orthorhombic ZrTiSi$_{2}$ (Pmc2$_{1}$), (010)-oriented surface, 10.3 Å thick film; PBEsol; calculated band gap 0.00 eV